Computed values

m-hafnium dioxide, nearest-neighbor F_O–Sc_Hf pair, in its lowest form at each charge by DD-r²SCAN (remark: not checked against measurements) -> relaxation volume in charge state -1 with the Fermi level at the valence band maximum 4.1 Å³, trace of the relaxation volume tensor for q = -1, EF at the CBM 2.8 Å³
4H-carborundum, nearest-neighbor Ti_Si–Fᵢ pair, in its lowest form at each charge by r²SCAN (remark: not checked against measurements) -> relaxation volume in charge state +1 with the Fermi level at the valence band maximum 15.4 Å³, trace of the relaxation volume tensor for q = +1, EF at the CBM 15.7 Å³, sensitivity of the defect formation energy to biaxial tensile strain in the (001) plane, charge state +1, electron chemical potential at the VBM -332 meV/%, first derivative of the defect formation energy with respect to tensile strain, [100] uniaxial stress, q = +1, Fermi level pinned at the top of the valence band -133 meV/%